First-principles data

When Ag_Al at the Σ3 (111)[1-10] STGB in CsCl-type RuAl (segregation site: most open Al, boundary area per solute atom = 0.62 nm²) is calculated with r²SCAN (remark: not checked against measurements), the E_seg vs. substitutional solute in bulk RuAl (E_seg < 0: segregation favored) is -1.33 eV. We ran r²SCAN on W substituting for Ru at the coincidence interface of RuAl(110) with Si-terminated 3C-SiC(111) (one solute atom per 1.64 nm², matched at 13:20 surface cells, rotated by 16.1°, SiC strained by 0.8% and -1.3%) (remark: not checked against measurements; an idealized interface, with no sites tried inside the SiC; the host has moments that may be an artifact) and found that its segregation energy at the most stable site, relative to a substitutional site in bulk RuAl (negative = favorable segregation) is -0.18 eV.